Computed values

- (110) Mg4In5Ga surface in P4/mmm, #123, film 9.1 angstroms in thickness: PBEsol surface energy 0.66 J/m²
- Ga4AlN2P3 in Cm, #8: vdW-DF-C09 density of states within about 0.4 eV of the Fermi level 0.062 states/eV per atom
- Mg3ZnW4N8 in C2/m, #12: PET-OMAD-S (machine-learned potential) volume 9.7 Å³ per atom
- Nb2MoSe6 in C2/m: v2-sregTM (remark: doubtful: the k-mesh, or the interpolation on it, may be too coarse) density of states within about 0.2 eV of the Fermi level 0.308 states/eV per atom
- La2Co2Ge2N in C2/m, (010) surface, 7.9 Å film: HSE06 density of states within about 0.2 eV of the Fermi level 0.491 states/eV per atom
- HfZrSn2S8 in C2/m, #12, neutral Zr on the Sn site (Zr_Sn), 24-site supercell, all Δμ = 0 relative to the elemental phases: r2SCAN+SOC formation energy -4.09 eV
- Sr2AlNbO6 in Fm-3m, #225, substitutional Ni on the Al site (Ni_Al), 1 in every 4 substituted: PBEsol net spin moment of the cell 1 μB, largest spin moment on one atom 0.817 μB
- (010) HgZn3STe3 surface in Amm2, #38, film 8.5 angstroms in thickness: HSE06 electron affinity 4.64 eV
- (110) TiWMoAl surface in F-43m, #216, film 4.4 angstroms in thickness: PET-OMAD-S (machine-learned potential) surface energy 2.24 J/m²
- (001) orthorhombic YNiO3 perovskite surface, film 5.1 angstroms in thickness: r2SCAN electron affinity 5.60 eV
- TaNbO5 in P21/m, #11: HSE06@PBE computed smallest direct gap 4.769 eV
- Hf4C2SiGe in P-6m2: rMS-RPBEl (remark: doubtful: it includes the strain energy of another functional's geometry) formation energy -0.85 eV per atom